Calculations on a neutral Li-on-Ru antisite in LiSr2RuO6 (Fm-3m) (40-atom cell, from the pure elements) with r²SCAN yield a formation energy of 8.1 eV.
With r2SCAN+D3(BJ), we obtain for GaAl5 (P-6m2) a density of states within about 0.4 eV of the Fermi level of 0.344 states/eV per atom.
With EAM (force field), we obtain for Ag2CuAl2 (R3m) a lowest optical phonon at the zone centre (negative if imaginary) of 51.06 cm⁻¹.
Calculations on a CoNi3Al3(100) slab (Imm2) (4.0 Å film) with HSE (remark: doubtful: the cells may be in different spin or electronic states, so their differences needn't come from the stated change) yield a work function of 4.3 eV.
Calculations on a neutral tellurium-on-titanium antisite defect in Ti3VTe8 (R-3m) (24-atom cell) with HSE06+D3(BJ) yield a net spin moment of the cell of 3.776 μB and a largest spin moment on one atom of 2.082 μB.
Calculations on HfTi3N (Amm2) with RPA@r2SCAN (remark: doubtful: the cell and its end members may not have kept one structure) yield an energy of mixing from Ti4N and Hf4N in the Cmmm structure of 29.75 meV/atom.
Calculations on a Sc2PBi(11-20) slab (R-3m) (5.7 Å film) with BEEF-vdW yield a theoretical band gap of 0.0 eV.
With HISS, we obtain for Mg3Y3Cu2Ga (P-62m) (remark: doubtful) a density of states within about 0.2 eV of the Fermi level of 0.498 states/eV per atom.
With HSE, we obtain for a neutral P vacancy in BaThP2O8 (C2/c) (48-atom cell) a theoretical widest gap near the Fermi level of 3.373 eV, a theoretical gap between filled and empty levels of 2.489 eV, a net spin moment of the cell of 1 μB and a largest spin moment on one atom of 0.340 μB.
With AM05, we obtain for CaMg5AlIn (C2/c) a theoretical band gap of 0.0 eV.
Calculations on neutral interstitial oxygen in Zr3TaN2 (Cmcm) (24-atom cell) with r²SCAN yield a density of states within about 0.4 eV of the Fermi level of 0.416 states/eV per atom.
Calculations on a chromium-for-vanadium substitution in NbVAl2 (P4/mmm) (12.5% Cr) with r²SCAN yield a density of states within about 0.4 eV of the Fermi level of 0.604 states/eV per atom, a spin polarisation near the Fermi level of 6.56 %, a net spin moment of the cell of 8.534 μB and a largest spin moment on one atom of 3.213 μB.
With HSE, we obtain for the (110) surface of MgYCu2 (Fm-3m) (11.6 Å film) a theoretical band gap of 0.0 eV.
With r²SCAN, we obtain for a tin-for-tantalum substitution (7-fold site) in Ta3B4 (Immm) (1 in 15) a density of states within about 0.4 eV of the Fermi level of 0.256 states/eV per atom.
With r²SCAN, we obtain for an Ir8Cu(110) slab (I4/mmm) (5.7 Å film) a mean distance to the nearest neighbour of 2.617 Å, a distance between the film's outermost nuclei of 3.625 Å and a shortest distance between two atoms of 2.608 Å.
Calculations on an isolated sheet of Mg2Al2Se5 (P-3m1) (2 layers) with mTASK yield a theoretical band gap of 3.2 eV.
With r²SCAN, we obtain for a germanium-for-arsenic substitution in Sr2SbSnAs (P-1) (1 in 6) a theoretical widest gap near the Fermi level of 0.210 eV and a theoretical gap between filled and empty levels of 0.210 eV.
With r²SCAN, we obtain for a neutral indium-on-palladium antisite defect in HfPd2In (P4/mmm) (32-atom cell) a mean outward shift of the defect site's first shell of neighbours of 0.091 Å and a largest shift of a host atom of 0.195 Å.
Calculations on LiNbO3-type magnesium titanium trioxide (R3c) with optPBE-vdW yield a median energy of the optical transitions of 6.162 eV.
Calculations on Ga substituting for Ge in Zn2GeO4 (R-3) (1 in 6) with OFR2 (remark: doubtful: it includes the strain energy of another functional's geometry) yield a substitution energy of 1.7 eV.
With HSE, we obtain for a silicon-for-tin substitution in CsKZnSn (P2_1/m) (1 in 8) a substitution energy of 0.8 eV.
Calculations on Ag substituting for Mn in tau-MnAl (P4/mmm) (1 in 16) with GGA-PBEsol (remark: doubtful) yield a net spin moment of the cell of 32.99 μB.
Calculations on Bi4AlGa3O12 (P2) with DSH (remark: doubtful: the k-points may have missed a band edge, or a crossing of bands) yield a theoretical band gap of 3.9 eV.
Calculations on a Mn2FeCo(11-20) slab (R3m) (7.3 Å film) with MACE-MPA-0 (machine-learned potential) yield a surface energy of 2.7 J/m².
Calculations on a Rb2PdSSe(100) slab (Cmc2_1) (7.4 Å film) with HISS yield an ionization energy of 3.1 eV.
Calculations on Mn3Fe2Co6Ge (Imm2) with r²SCAN yield a density of states within about 0.4 eV of the Fermi level of 0.541 states/eV per atom, a spin polarisation near the Fermi level of 25.96 %, a largest spin moment on one atom of 3.275 μB and an energy of mixing from Mn5Co6Ge and Fe5Co6Ge in the Immm structure of -17.02 meV/atom.
Calculations on Fe5Si2Ge (I4/mmm) with MACE-MPA-0 (machine-learned potential) yield a volume of 11 Å³ per atom.
With HSE, we obtain for Cd2Hg2ZnTe5 (I-4m2) a theoretical widest gap near the Fermi level of 0.839 eV and a theoretical gap between filled and empty levels of 0.839 eV.
Calculations on Bi3SbO6 (Pc) with GGA-PBEsol yield a formation energy of -1.3 eV per atom.
With r²SCAN, we obtain for Zr6IrSe2 (P-62m) a density of states within about 0.4 eV of the Fermi level of 0.607 states/eV per atom.
With r2SCAN+SOC, we obtain for a neutral Si vacancy (4-fold site) in La2Pt4InSi3 (P-4m2) (30-atom cell, from the pure elements) (remark: doubtful: it includes the strain energy of another functional's geometry) a formation energy of 1.4 eV.
With HSEsol, we obtain for a Co3Ni8(100) slab (C2/m) (3.8 Å film) a magnetic moment of 1.2 μB per atom.